First-principles data

[GGA-PBE] RbMnSe2 (space group #119): calculated band gap = 0.00 eV